DFT results

ordered GaSb0.5As0.5 [P-4m2], periodic 3/3 multilayer | DFT (PBE) (remark: doubtful: the k-mesh, or the interpolation on it, may be too coarse) | G_VRH: 31.14 GPa | VRH-averaged elastic modulus E: 77.78 GPa | ν (Hill average): 0.249 | empirically estimated Vickers hardness: 4.701 GPa | polycrystalline longitudinal elastic wave velocity v_l: 4.229 km s⁻¹ | transverse wave speed c_T in a polycrystalline solid: 2.444 km s⁻¹
NbWCN [Pmm2] | DFT (r2SCAN) | average DOS within approximately ±0.4 eV of the Fermi level: 0.132 states/eV per atom
ordered Mo0.5W0.5N [P3m1], periodic 2/2 multilayer | DFT (r2SCAN) | E_form: -0.40 eV per atom
Ni2InSb [Pmn21] | DFT (PBEsol) (remark: doubtful: it relaxed to a cell whose proportions differ from the given one's by over 8%) | E_form: -0.10 eV per atom
PtIrCo [P3m1] | DFT (PBEsol) (remark: not the ground state) | magnetization M: 0.61 μB/atom
ordered Cd0.5Zn0.5S [P3m1] | PBE+D3(BJ) | E_form: -0.74 eV per atom
ordered Ga0.5Al0.5Bi [P3m1] | revPBE+D3(BJ) | average DOS within approximately ±0.4 eV of the Fermi level: 0.065 states/eV per atom
SnSiCS, free-standing 2D crystal, 180°-twisted bilayer, Sn-on-Sn stacking | DFT (LDA) (remark: doubtful) | electron affinity: 3.73 eV